Calculated properties

pyridine adsorbed on Si(111), with one CH3 on each top Si atom, coverage 0.87 per nm², intact; r2SCAN+rVV10; shortest nonbonded distance from adsorbate C to surface H 2.88 Å
Sn(NMe2)4 adsorbed on 4H-SiC(0001), with one H on each top Si atom, non-dissociative adsorption, θ = 1.02 nm⁻²; r2SCAN+rVV10; shortest nonbonded distance from adsorbate C to surface H 2.69 Å; largest change in Sn-N bond length on adsorption 0.011 Å
CH4 on the rutile SnO2(110) facet, hydroxylated with 4.7 terminal and 4.7 bridging OH per nm², non-dissociative adsorption, θ = 0.78 nm⁻²; r2SCAN+rVV10; shortest nonbonded distance from adsorbate C to surface H 2.74 Å; largest change in C-H bond length on adsorption 0.002 Å
EtCpH adsorbed on α-cristobalite SiO2(101) with 4.9 single silanols per nm², non-dissociative adsorption, θ = 0.61 nm⁻²; r2SCAN+rVV10; shortest nonbonded distance from adsorbate C to surface H 2.10 Å
CH4/Ge(100)-(2×1) with OH and H on opposite ends of each dimer and every OH on the same side of the row, non-dissociative adsorption, θ = 0.78 nm⁻²; r2SCAN+rVV10; shortest nonbonded distance from adsorbate C to surface H 2.40 Å; largest change in C-H bond length on adsorption 0.003 Å
CF2 on dimer-reconstructed diamond(100) (2×1) with a single H on each dimer atom, non-dissociative adsorption, θ = 0.99 nm⁻²; r2SCAN+rVV10; shortest nonbonded distance from adsorbate C to surface H 2.28 Å; largest change in C-F bond length on adsorption 0.003 Å
thiophene adsorbed on amorphous Al2O3 with 7.2 OH per nm², coverage 0.90 per nm², intact; r2SCAN+rVV10 (remark: one small patch, and a learned potential made the glass; the surface is metastable, as it has a lower form; a bond of the surface opens); shortest nonbonded distance from adsorbate C to surface H 2.23 Å
C2H4 on the hydroxylated (001) facet of anatase-phase TiO2 carrying 4.7 terminal OH groups per nm², non-dissociative adsorption, θ = 0.78 nm⁻²; r2SCAN+rVV10 (remark: the real surface's reconstruction is left out); shortest nonbonded distance from adsorbate C to surface H 2.19 Å; largest change in C-C bond length on adsorption 0.005 Å; largest change in C-H bond length on adsorption 0.002 Å
COS(ads) on Si0.5Ge0.5(100)-(2×1)-H, with two H per dimer, one on each atom, non-dissociative adsorption, θ = 0.82 nm⁻²; r2SCAN+rVV10 (remark: one random arrangement of the alloy); shortest nonbonded distance from adsorbate C to surface H 2.75 Å; largest change in S-C bond length on adsorption 0.001 Å; largest change in C-O bond length on adsorption 0.000 Å